Calculated properties

At the optB86b-vdW level, tetragonal silver gallium ditelluride (P4/mmm) (at 1 GPa) shows a density of states within about 0.2 eV of the Fermi level of 0.466 states/eV per atom and a mean Fermi velocity of 8.048 10⁵ m/s.

According to DFT (PBE), tetragonal BaCuSnO4 (I4mm) (at 8 GPa) has a volume of 13.3 Å³ per atom.

According to DFT (PBE), a sheet of SnSb2S2Te2 (+2% biaxial strain in its plane) (remark: doubtful) has an ionization potential of 5.20 eV.

At the TPSS level, trigonal TiV2MoN4 (P-3m1) (P-3m1 order with 18% unlike pairs) (remark: doubtful: it includes the strain energy of another functional's geometry) shows an energy relative to the P3m1 order with 9% unlike pairs of -19.88 meV/atom.

At the PBE+U level, VAlO3 (R-3) shows a volume of 9.7 Å³ per atom.

At the DFT (PBE) level, cubic thallous iodide shows a calculated smallest direct gap of 2.103 eV. Measurements on TlI (Cmcm) find a band gap of 2.8 eV.

According to DFT (PBEsol), orthorhombic ScPb2TaO6 (Pmm2) (+2% biaxial strain in the (001) plane, other dimensions held) has a mean distance to the nearest neighbour of 2.088 Å, a shortest distance from Pb to its first shell of neighbours of 2.279 Å and a longest distance from Pb to its first shell of neighbours of 2.672 Å.

According to DFT (PBEsol), cubic perovskite BaGeO3 (Pm-3m) (at 4 GPa) has a calculated band gap of 0.00 eV.

At the DFT (PBEsol) level, Be3ZnO4 (I-42m) (+1.5% biaxial strain in the (001) plane, other dimensions held) shows a static dielectric constant of 8.6.

At the r2SCAN0 level, ScSnGeSbSe5 (P3m1) (+1% biaxial strain in the (0001) plane) shows a calculated smallest direct gap of 1.666 eV.

According to PBEsol+D3, an isolated sheet of tin(IV) sulfide has a mean in-plane Young's modulus of the sheet of 73.49 N/m.

At the PET-OMat-S (machine-learned potential) level, InGaAlP3 (P3m1) (on the lattice of InGaAlAs3) shows an elastic constant C44 of 32.24 GPa, a Poisson's ratio (Hill average) of 0.139, a longitudinal speed of sound in a polycrystal of 5.116 km/s, a transverse speed of sound in a polycrystal of 3.311 km/s and an elastic Debye temperature of 367.0 K.

At the GFN1-xTB (tight binding) level, trigonal SnSi4C5 (P3m1) (+1.5% biaxial strain in the (0001) plane, other dimensions held) shows an energy relative to the unstrained cell of 8.242 meV/atom and a mean in-plane stress, positive in tension of 7.306 GPa.

At the DFT (PBEsol) level, trigonal MgCd3Zn2S6 (P3m1) shows a lattice constant a of 3.978 Å, a lattice constant c of 19.71 Å, a density of 4.209 g/cm³ and a mean distance to the nearest neighbour of 2.410 Å.

According to DFT (PBE), orthorhombic CrZn2Te3 (Imm2) (at 3 GPa) has a net magnetic moment of 0.67 μB per atom.

At the SevenNet-l3i5+D3(BJ) (machine-learned potential) level, trigonal Sn2BrI3 (P3m1) shows a bulk modulus of 13 GPa.

According to Vashishta (force field), alpha-quartz silicon dioxide (-1.5% biaxial strain in the (0001) plane, other dimensions held) has a lowest optical phonon at the zone centre (negative if imaginary) of 119.3 cm⁻¹.

According to GW (G0W0 from PBEsol), rhombohedral MoSTe (R3m) has a calculated band gap of 0.66 eV.

According to revPBE, rhombohedral CuIn (R-3m) (remark: doubtful: it includes the strain energy of another functional's geometry) has a formation energy of 0.19 eV per atom.

At the PET-OMat-S (machine-learned potential) level, Pd3Al (Pm-3m) (on the lattice of Ni3Al) shows a lowest optical phonon at the zone centre (negative if imaginary) of 216.5 cm⁻¹.

At the optB88-vdW level, LuScO2I2 (P4mm) shows a formation energy of -3.03 eV per atom.

At the DFT (PBE) level, fcc titanium shows a density of states within about 0.2 eV of the Fermi level of 1.727 states/eV per atom, a mean Fermi velocity of 3.358 10⁵ m/s, a shear modulus (Hill average) of 37.17 GPa, a Young's modulus (Hill average) of 100.2 GPa, an elastic constant C11 of 134.2 GPa and an elastic constant C12 of 97.71 GPa. In the lab, Ti (P63/mmc) shows a shear modulus of 44.8 GPa (99.0% Ti) and a Young's modulus of 110 GPa (approximate).

According to DFT (r2SCAN), trigonal Al2PSb (P3m1) (-1% uniaxial strain along [11-20]) has a lattice constant a of 4.101 Å, a lattice constant c of 6.797 Å, a density of 3.490 g/cm³, a mean distance to the nearest neighbour of 2.451 Å, a shortest distance from Sb to its first shell of neighbours of 2.586 Å and a longest distance from Sb to its first shell of neighbours of 2.664 Å.

According to WC, orthorhombic PtRu6CuAl8 (Pmmm) has a calculated band gap of 0.00 eV.

At the DFT (PBEsol) level, InGaNSb (P3m1) (+1% biaxial strain in the (0001) plane) (remark: doubtful) shows a mean Fermi velocity of 4.207 10⁵ m/s.

At the DFT (PBEsol) level, a sheet of WSe2 shows a work function of 4.96 eV.

According to PET-OMAD-S+D3(BJ) (machine-learned potential), hexagonal BiTaC2 (P63mc) (remark: doubtful: it relaxed to a cell whose proportions differ from the given one's by over 8%) has a volume of 17.3 Å³ per atom.

At the DFT (LDA) level, Mg6PAs3 (R-3m) shows a volume of 22.7 Å³ per atom.

At the AM05 level, rhombohedral AgCu3O2 (R-3m) shows a hole mass (harmonic mean over directions) of 0.526 m_e, a shear modulus (Hill average) of 8.32 GPa, a Young's modulus (Hill average) of 24.23 GPa, an elastic constant C11 of 110.9 GPa and an elastic constant C12 of 72.34 GPa.

At the GW (G0W0 from PBE) level, cubic magnesium methanide (Fm-3m) shows a calculated smallest direct gap of 2.058 eV.

According to DFT (PBEsol), orthorhombic Sn2GeSiO8 (Cmm2) has a mean electron effective mass of 0.23 electron masses.

At the PW91 level, an isolated sheet of SnSiSSe3 (on the lattice of SnGeSSe3) (remark: doubtful) shows an electron affinity of 5.85 eV.